Task: estimate the r2SCAN meta-GGA result for the (100) surface of Ni2ZrGe2 (space group P4/nmm) (5.7 Å film).
Answer: mean nearest-neighbour (NN) spacing 2.411 Å, slab thickness between the outermost nuclei 4.696 Å and smallest interatomic separation 2.258 Å

Q: What does HSE06 hybrid DFT give for a (100)-oriented AgMnO2 surface (space group C2/m) (10.7 Å film) (remark: not the ground state)?
A: The mean nearest-neighbour (NN) spacing is 1.950 Å, the slab thickness between the outermost nuclei is 9.179 Å and the smallest interatomic separation is 1.885 Å.

Q: What does r2SCAN meta-GGA give for the (100) surface of Ta4MoC4 (space group I4/m) (10.4 Å film)?
A: The mean nearest-neighbour (NN) spacing is 2.102 Å, the slab thickness between the outermost nuclei is 9.791 Å and the smallest interatomic separation is 1.982 Å.

Q: What does r2SCAN meta-GGA give for a (11-20)-oriented Ca2LaN2 surface (space group R-3m) (7.4 Å film)?
A: The mean nearest-neighbour (NN) spacing is 2.270 Å, the slab thickness between the outermost nuclei is 5.568 Å and the smallest interatomic separation is 2.214 Å.